r2SCAN ΔSCF run on Mo(110)/a-Al2O3/Mo(110) (+6.2 O/nm²), Mo atom (bonded to 1 Si at 2.50 Å and 12 Mo at 2.68 to 3.14 Å; bonded to the added Si; 2.3 Å into the electrode from the electrode's outer plane) at Si on Mo's site (0.3 Å into the electrode from the electrode's outer plane) in a stack (remark: atoms' shifts narrowly missed their lab check; one small model of the interface; the stack has a lower, rebuilt form) finished: core-level Mo 3d5/2 binding energy (from the Fermi level, calibrated to one measured line) = 227.93 eV, core-level Mo 3d binding-energy shift (relative to the mean line inside the electrode without the defect) = -0.14 eV
DD-RSH-CAM run on Al3InAs4 [P-43m, cubic], Ta-for-Al substitution (TaAl), ordered phase of the alloy finished: emission width at 300 K (electron capture at charge +1) = 0.20 eV
RPBE//rev-vdW-DF2 run on Ru(acac)2(CO)2 adsorbed on Ru(10-11), acac: acetylacetonate (remark: the same calculation in rev-vdW-DF2 missed its lab check) finished: adsorption energy (negative if bound) = -0.22 eV, formation energy (against Ru(s), CH4(g), H2O(g) and H2(g)) = 16.24 eV
ωB97X-D3(BJ) run on protolytic elimination of HF from Ta(OH)2F3 + H2O to form Ta(OH)3F2 in the gas phase finished: reaction entropy at 298 K and 1 bar = -9.4 J/(mol K), zero-point contribution to the reaction enthalpy = -0.8 kJ/mol
DLPNO-CCSD(T)/CBS//B3LYP-D4 plus ωB97M-V/SMD solvation run on the aqueous cleavage of the Si-Si bond of SiF3-SiH(SiH3)2 (a cluster model of silicon) by F⁻, 3 further explicit waters, etchant at 1 mol/L, an alternative to the lowest path found, associative path (remark: this method missed its lab check; rough, as a constrained structure stands in for a saddle) finished: Gibbs energy barrier at 25 °C (largest rise from the reactants or any minimum reached first) = 67.6 kJ/mol
RPBE//rev-vdW-DF2 run on dissociation of adsorbed CH3CH2CH2 into adsorbed CH3CHCH2 and H on Pt(111) (remark: not checked against measurements) finished: reaction energy (each species adsorbed separately) = -0.13 eV
PBEsol run on α-cristobalite SiO2(101) with 4.9 single silanols per nm², band of the O-H stretch of hydrogen-bonded OH bonded to Si (one mode per cell) at the reacting site after the step O-MoOCl3* + H2O → O-MoOCl2(OH)* + HCl (earlier: MoOCl4 binds at O-H and loses Cl as HCl), 1.6 nm² cell (remark: not checked against measurements; the product may have lower forms) finished: infrared intensity (per cell, field normal to the surface) = 340 km/mol
r2SCAN ΔSCF on r2SCAN+rVV10 geometries run on hydroxylated β-Ga2O3(010) at a terminal OH coverage of 5.8 nm⁻² and a bridging OH coverage of 5.8 nm⁻², C atom (in C5H5Mg; bonded to H, 2 C and Mg; one of 5 alike) of the adsorbed product of the step O-H* + MgCp2 → O-Mg(C5H5)* + CpH, coverage 0.73 × 10¹⁴ cm⁻² (remark: its lab check passed, but had no case like this; the product may have lower forms) finished: core-level C 1s binding energy (from the vacuum level of the adsorbate-free surface, calibrated to one measured line) = 288.83 eV
optB88-vdW//rev-vdW-DF2 run on SiH2I2 adsorbate on a CoSi(100) slab with Co/Si termination and 1.9 preadsorbed C5H5 per nm², cell cross-section 1.56 nm^2 (remark: the same calculation in rev-vdW-DF2 missed its lab check on clean surfaces; it may split as it lands; an adsorbate has partly split; an adsorbed state may be short-lived; the clean surface's cell may differ in width) finished: change in adsorption energy from the clean surface (positive if weaker) = -0.07 eV
r2SCAN run on amorphous In-Ga-Zn oxide (In:Ga:Zn = 3:2:1), O atom (bonded to 2 In and 1 Zn at 1.97 to 2.11 Å), defect-free, quenched sample 4 (remark: such values missed their lab check; a learned potential made the glass) finished: quadrupole coupling C_Q of ¹⁷O = 4.49 MHz, field-gradient asymmetry η = 0.37
RPBE//PBE0-D3(BJ) run on gas-phase reaction CH3CH2NCH2 → C2H5 + CH2N finished: reaction enthalpy at 298 K = 264.7 kJ/mol
DD-PBE0 on HSE06 geometries run on baddeleyite (zirconium dioxide), Tc-for-Zr substitution (TcZr), charge -3, spin 1, about C1 symmetry, nucleus: Tc with 4 O at 1.98 to 2.13 Å and 2 Zr at 2.71 to 2.75 Å, part of the defect and with the most spin (remark: this charge is never the stable one; the ground state is unsure) finished: net spin on the atom (in its Voronoi cell) = 1.842 electrons
PBEsol ΔSCF on r2SCAN geometries run on 2H-WS2 [P63/mmc], Ti on W's site, 2H polytype, at the measured lattice, charge 0, atom: W with 6 S at 2.39 to 2.40 Å, 3.2 Å from the defect (remark: such values missed their lab check, which had only other elements) finished: core-level W 4f binding-energy shift (relative to the perfect crystal) = -0.32 eV
r2SCAN ΔSCF on r2SCAN+rVV10 geometries run on Si-terminated bare CoSi2(111) surface (outermost trilayer Si-Co-Si), surface Si atom (bonded to 4 Co and 2 Si, and to P of the adsorbate; 1.5 Å below the adsorbate-free surface's top heavy atom) beside reacted PCl3 (split into P (on Co and Si), 2 × Cl (on Si) and Cl (on Co and Si)), coverage 0.91 × 10¹⁴ cm⁻² (remark: its lab check passed, but had no case like this; other products may be lower) finished: core-level Si 2p3/2 binding energy (from the Fermi level, calibrated to one measured line) = 99.60 eV, core-level Si 2p3/2 binding-energy shift (relative to the substrate's own line) = 0.21 eV, initial-state part of the Si 2p3/2 shift (relative to the substrate's own line) = 0.19 eV, final-state (screening) part of the Si 2p3/2 shift (relative to the substrate's own line) = 0.02 eV
ωB97M-V/SMD//B3LYP-D4 run on second intermediate in the aqueous cleavage of the Si-P bond of SiF3-PH2 (a cluster model of phosphorus-doped silicon) by HF, 3 further explicit waters, etchant at 1 mol/L, associative path; at this point: adduct finished: Si-P Wiberg bond order (bond to the leaving group) = 0.57, intrinsic atomic orbital charge on the central Si = 1.96 e, intrinsic atomic orbital charge on the leaving P = 0.28 e
r2SCAN+rVV10 run on (001)-oriented polar orthorhombic Hf0.5Zr0.5O2 (space group Pca2_1) between short-circuited oxygen-terminated IrO2(100) electrodes, 8 cation planes thick, ordered alloy, rutile IrO2 strained to fit the film, abrupt single-domain model, polarization counted from cubic fluorite, with 1 O removed for each outermost cation at its top interface, polarized toward the top interface (remark: not checked against measurements; some inner layers became tetragonal or distorted; an electrode reconstructed; the reference film became distorted at an interface; includes any change in the interface's reconstruction) finished: energy change from the stoichiometric interface (relative to O2 at 0 K, uncorrected) = 3.67 eV per O removed
r2SCAN run on titanium [P6_3/mmc, hexagonal], unsupported (0001) film with a thickness of 3.01 nm, made, 13 atomic layers thick, [11-20] transport at 300 K, states projected onto atom-centered spheres (remark: magnetic here, unlike the bulk, perhaps spuriously; functionals differ widely on its moments) finished: share of the ballistic conductance (layer 7 from the top) = 8.0 %, share of the ballistic conductance (layer 8 from the top) = 8.1 %, share of the ballistic conductance (layer 9 from the top) = 8.2 %, share of the ballistic conductance (layer 10 from the top) = 7.4 %, share of the ballistic conductance (layer 11 from the top) = 7.9 %, share of the ballistic conductance (layer 12 from the top) = 7.2 %
PBEsol on HSE06 geometries run on alpha-Al2O3 [R-3c], Ga on Al's site next to a vacancy of Al, charge -2, spin 1/2, about C1 symmetry, nucleus: Al with 6 O at 1.83 to 1.96 Å, 1.86 Å from the atom with the most spin (remark: the isotropic part lacks core polarization) finished: isotropic ²⁷Al hyperfine coupling a = -19.1 MHz, axial ²⁷Al hyperfine coupling b (A∥ = a + 2b) = 0.92 MHz
PBEsol on rescaled r2SCAN geometries run on Al [Fm-3m], N-N pair (interstitial N), 108-site supercell, 3.20 Å apart, sharing no host neighbours, each N beside 4 Al (remark: not checked against measurements; the interaction reaches far, so further shells and periodic images may matter) finished: binding energy (positive if they attract) = 0.131 eV
r2SCAN run on a-In-Zn-O (cation ratio In:Zn = 5:1), O atom (bonded to 3 In; 2.80 Å from the defect) at an O vacancy holding one H (charge +1; as H on metal; the missing O was bonded to 4 In; nearest metals In at 2.1 Å, In at 2.2 Å, In at 2.2 Å, In at 2.4 Å and In at 3.8 Å) (remark: not checked against measurements; a learned potential made the glass; includes a lasting rearrangement of the glass; without the cell's charged background, about 0.2 eV higher per unit of positive charge; with the core hole its sign may differ) finished: initial-state O 1s binding-energy shift (relative to its element's mean in the defect-free film) = -0.06 eV, initial-state O 1s binding-energy shift (relative to the same atom without the defect) = 0.17 eV
harmonic transition-state theory on optB88-vdW//rev-vdW-DF2 run on surface step RhCl(PF3)2* + B* → Rh(PF3)2* + BCl* on the (100) face of rhodium (remark: the same calculation in rev-vdW-DF2 missed its lab check on barriers; a bond is so stretched that an adsorbate may be little more than its pieces; the barrier may be far too high, as the path may not begin at the reactant's lowest pose) finished: log10 of the forward rate constant in s⁻¹ (200 °C, per site at unit coverages) = 2.9, log10 of the forward rate constant in s⁻¹ (300 °C, per site at unit coverages) = 4.6, log10 of the forward rate constant in s⁻¹ (400 °C, per site at unit coverages) = 5.8
r2SCAN on r2SCAN+rVV10 geometries run on slab model of the orthorhombic Pca21 HfO2 (010) surface (free-standing, 6 cation layers), polar axis c, 2×1 cell, bare, doped with 2 La for Hf and 1 O vacancy per 53 Å² cell, dopants in the outermost cation layer at the face with the higher vacuum level before doping (remark: not checked against measurements; includes a lasting rearrangement of the host) finished: solution energy (taking up hexagonal La2O3 and giving off monoclinic HfO2) = -0.753 eV per La, change on doping in the vacuum-level step (face with the higher vacuum level before doping minus face with the lower vacuum level before doping) = -2.38 eV
PBEsol on HSE06 geometries run on monoclinic HfO2 [P21/c], F on O's site next to Si on Hf's site, charge 0, spin 1/2, on the O site with 3 Hf at a mean 2.08 Å, about C1 symmetry, nucleus: O with 3 Hf at 2.09 to 2.16 Å, 2.49 Å from the atom with the most spin (remark: the sign means little, as η is near 1) finished: quadrupole coupling eQVzz/h of ¹⁷O = 0.31 MHz
r2SCAN run on amorphous multicomponent oxide with In, Ga and Zn cations in a mole ratio of 2:1:3, Zn atom (bonded to 4 O; 3.58 Å from the defect) at an O vacancy holding one H (charge +1; as H on metal; the missing O was bonded to 2 In and 2 Zn; nearest metals Zn at 1.8 Å, In at 2.0 Å, In at 2.5 Å, Zn at 2.7 Å and In at 3.5 Å) (remark: not checked against measurements; a learned potential made the glass; without the cell's charged background, about 0.2 eV higher per unit of positive charge; with the core hole its sign may differ) finished: initial-state Zn 1s binding-energy shift (relative to its element's mean in the defect-free film) = 0.62 eV, initial-state Zn 1s binding-energy shift (relative to the same atom without the defect) = 0.04 eV